{"formula": "AlAgMg2S4", "sg": "No. 121", "xc": "DFT-HSE06", "calculated maximum gap around the Fermi energy [eV]": 3.524, "calculated gap between the highest occupied and lowest unoccupied levels [eV]": 3.524}
{"formula": "Co2GaGe", "sg": "Fm-3m", "case": "(110) surface, 8.1 Å film", "xc": "DFT-r2SCAN", "D(E) averaged from about 0.2 eV below to about 0.2 eV above E_F [states/eV per atom]": 0.493, "DOS spin polarization near E_F [%]": 12.11, "largest single-site spin moment (m_max) [Bohr magnetons]": 0.644}
{"formula": "Au3Na2KAs2", "sg": "No. 166", "xc": "DFT-HSE06", "calculated maximum gap around the Fermi energy [eV]": 0.575, "calculated gap between the highest occupied and lowest unoccupied levels [eV]": 0.575}
{"formula": "Nb2SrKO6F", "sg": "No. 71", "xc": "DFT-HSE06", "calculated maximum gap around the Fermi energy [eV]": 3.397, "calculated gap between the highest occupied and lowest unoccupied levels [eV]": 3.397}